Simulation summary

| compound | symmetry | theory | reflectance (λ = 450 nm) [%] | reflectance (λ = 550 nm) [%] | reflectance (λ = 633 nm) [%] | reflectance (λ = 650 nm) [%] |
|---|---|---|---|---|---|---|
| hcp Co | P63/mmc | r²SCAN | 72 | 67 | 63 | 63 |
| MgZrCu₂ | No. 225 | r²SCAN | 46 | 45 | 46 | 47 |
| ScCoIn₅ | No. 123 | r²SCAN | 58 | 65 | 60 | 59 |
| Hf₂WPd | No. 123 | r²SCAN | 55 | 54 | 53 | 53 |
| TlTi₅Se₈ | No. 12 | r²SCAN | 32 | 30 | 33 | 32 |
| Y₃Rh₉Sn₃B₂ | No. 189 | r²SCAN | 49 | 50 | 53 | 53 |
| NiGe4 | P4/mmm | r2SCAN+rVV10 | 63 | 68 | 65 | 66 |
| AuRuTe₄ | No. 10 | r2SCAN+rVV10 | 46 | 49 | 51 | 52 |